We ran ωB97M-V/SMD//B3LYP-D4 on the aqueous cleavage of the Si-O bond of Si(CH2SiH3)(OH)2-OSiH3 (a cluster model of a low-k film or a silane's monolayer) by OH⁻ (with 3 extra explicit water molecules and 1 M etchant, via an associative route) (remark: this method missed its lab check) and found that its electronic energy of the pre-reaction complex with respect to the separated reactants is -85.5 kJ mol⁻¹, its electronic energy of TS1 (Si–O bond formation) relative to the isolated reactants is -33.2 kJ mol⁻¹, its electronic energy of the intermediate adduct with respect to the isolated reactants is -65.2 kJ mol⁻¹, its ΔE_elec of the Si–O bond-breaking transition state TS2 vs. separated reactants is -48.7 kJ mol⁻¹ and its ΔE_el(separated reactants → product complex) is -87.0 kJ mol⁻¹.
We ran RPBE on Co at the coincidence interface of Cu(111) with N-terminated wurtzite AlN(000-1) (one solute atom per 0.72 nm², matched at 13:9 surface cells, rotated by 13.9°, AlN strained by -2.2% and -2.2%) (remark: the same calculation in r2SCAN missed its lab check; an idealized interface, with no sites tried inside the AlN; the fracture surfaces are metastable; the conductor would break within itself first; includes a transfer of charge that parted faces wouldn't have) and found that its Rice-Wang change in work of separation per solute atom, solute on the AlN fracture surface (negative if embrittling) is -1.52 eV.
When the gas-phase dissociative electron attachment e⁻ + SiHMe2 → SiMe2 + H⁻ is calculated with PBE0-D3(BJ)//ωB97X-D3(BJ) (remark: not checked against measurements), the thermochemical threshold at 0 K is 2.31 eV.
We ran r²SCAN on slip by 1/2[1-10] on (111) in BN (F-43m) (in the shuffle set, with 10×10²⁰ free electrons per cm³) (remark: not checked against measurements) and found that its unstable stacking fault energy γ_usf with in-plane relaxation also allowed is 6389 mJ/m² and its position of the unstable stacking fault as a fraction of the slip vector (normal and lateral relaxation) is 0.5.